[PBEsol+DMFT] cubic LiTiRhPb (F-43m), uniaxial strain ∥ [001]: +1%: highest long-lived on-site d-electron moment in the paramagnetic (PM) phase = 0.021 μ_B, highest instantaneous on-site magnetic moment of the d electrons = 1.642 μ_B
[HISS] orthorhombic Li₅AgCu₄ (Cmmm): V/N = 14.5 Å³/atom
[DFT-r2SCAN] orthorhombic MoCoRh₅Ga (Pmmm): lattice parameter a = 3.728 angstrom, unit-cell parameter b = 5.332 angstrom, lattice parameter c = 5.413 angstrom, calculated density = 11.41 g/cm3, average nearest-neighbor distance ⟨d_NN⟩ = 2.644 angstrom
[DFT-PBEsol] tetragonal Sr₂PtAu (P4/mmm): compression modulus = 53 GPa
[DFT-r2SCAN] rhombohedral In₃Ga₂AsSb₄ (R3m), uniaxial strain ∥ [0001]: -2.25%: lattice parameter a = 4.479 angstrom, lattice parameter c = 53.40 angstrom, calculated density = 5.615 g/cm3, average nearest-neighbor distance ⟨d_NN⟩ = 2.655 angstrom, shortest In–neighbor distance in the first coordination shell = 2.698 angstrom, maximum first-shell In–neighbour separation r_max = 2.813 angstrom
[GW (G0W0 from PBE)] ZrTiHf2O8 (Immm): calculated band-gap energy = 4.33 eV
[DFT-PBEsol] B2 InLa: single-crystal elastic constant C44 = 41.00 GPa, ν_VRH = 0.321
[DFT-PBEsol] tetragonal SrCaO₂ (P4/mmm) (remark: without LO-TO splitting): top zone-centre optical mode = 378 cm-1
[DFT-PBEsol] Ti5Ir (Cmmm): lowest zone-centre optic mode frequency (negative when imaginary) = 99.08 cm-1
[DFT-PBEsol] cubic Al₄P₃N (Pm-3m): compression modulus = 124 GPa
[HSEsol] rhombohedral MgCdZnO₃ (R3m): calculated minimum direct band gap = 2.002 eV, directional harmonic mean hole mass ⟨1/m_h*⟩⁻¹ = 0.988 m₀, polycrystalline shear modulus in the Voigt-Reuss-Hill approximation = 32.87 GPa, aggregate Young's modulus Y (VRH) = 90.87 GPa, single-crystal elastic constant C11 = 174.1 GPa, single-crystal elastic constant C12 = 101.0 GPa
[DFT-HSE06] Cu2B2S3Se (C2), -2% biaxial strain in the (001) plane: calculated minimum direct band gap = 2.508 eV
[DFT-PBEsol] orthorhombic La₂IrNi₂ (Immm): longitudinal sound velocity v_l (polycrystalline) = 3.648 km s⁻¹, polycrystalline transverse sound velocity = 1.430 km s⁻¹, θ_D from elastic constants = 180.8 K
[DFT-HSE06] tetragonal Mg₄Ag₃Ga (P4/mmm): V/N = 18.6 Å³/atom
[DFT-HSE06] triclinic Na₃InI₂Cl₄ (P-1), (001) in-plane biaxial strain of +3%: lattice parameter a = 7.464 angstrom, unit-cell parameter b = 7.521 angstrom, lattice parameter c = 7.363 angstrom, calculated density = 3.086 g/cm3, average nearest-neighbor distance ⟨d_NN⟩ = 2.723 angstrom, shortest Cl–neighbor distance in the first coordination shell = 2.578 angstrom
[DFT-PBEsol] NaZnBi (P63mc): average DOS within approximately ±0.2 eV of the Fermi level = 0.047 states/eV per atom, polycrystalline shear modulus in the Voigt-Reuss-Hill approximation = 23.47 GPa, aggregate Young's modulus Y (VRH) = 58.59 GPa, single-crystal elastic constant C11 = 73.15 GPa, single-crystal elastic constant C12 = 30.13 GPa, single-crystal elastic constant C13 = 22.02 GPa
[rev-vdW-DF2] monoclinic Sr₂AlGa₃S₄Se₄ (Pm): calculated band-gap energy = 2.33 eV
[DFT-PBEsol] tetragonal RbCuS (I4/mmm), starting from the I4/mmm structure: ε(0) = 6.4
[TASK] tetragonal InAsS₄ (I-4): directional harmonic mean hole mass ⟨1/m_h*⟩⁻¹ = 1.034 m₀
[DFT-r2SCAN] triclinic Ba₃As₂P₄N₈O₆ (P-1), uniaxial strain ∥ [001]: -1.2%: lattice parameter a = 6.411 angstrom, unit-cell parameter b = 7.498 angstrom, lattice parameter c = 7.438 angstrom, calculated density = 4.730 g/cm3, average nearest-neighbor distance ⟨d_NN⟩ = 1.753 angstrom, shortest Ba–neighbor distance in the first coordination shell = 2.747 angstrom
[rVV10] ZrTi2Se6 (P-3m1) (remark: without LO-TO splitting): top zone-centre optical mode = 273 cm-1
[DFT-PBEsol] trigonal MgHg₃S₄ (P3m1), under +4.5% shear between [1-100] and [0001]: lowest zone-centre optic mode frequency (negative when imaginary) = 22.13 cm-1
[DFT-PBEsol] HfSn2PtS8 (C2/m), -1.5% biaxial strain in the (100) plane: energy difference ΔE with respect to the unstrained lattice = 2.228 meV per atom, ⟨σ_∥⟩ (tension positive) = -1.112 GPa
[DFT (LDA)] InGaAlAs3 (Cm): electron effective mass = 0.04 m₀
[rVV10] GaSbSeTe2 (C2/m): V/N = 31.9 Å³/atom
[sX-LDA] tetragonal CdZrZn₂ (P4/mmm): calculated band-gap energy = 0.00 eV
[DFT-PBEsol] Au4AgSn3 (Pmm2), +2% uniaxial strain along [001]: V/N = 21.7 Å³/atom
[DFT-PBEsol] tetragonal Al₄NPAs₂ (P-42m), (001) in-plane biaxial strain of +1% (remark: without LO-TO splitting): top zone-centre optical mode = 492 cm-1
[DFT-r2SCAN] orthorhombic RuCoAl (Cmcm) (remark: without LO-TO splitting): top zone-centre optical mode = 418 cm-1
[DFT (LDA)] Al2GeSe (I-42d): electron effective mass = 0.32 m₀
[PET-OMat-S (machine-learned potential)] trigonal HfV₃Ga₂C₂ (P3m1): E_form = -0.55 eV/atom
[DFT-HSE06] cubic Mg₂PtZn (Fm-3m): calculated band-gap energy = 0.00 eV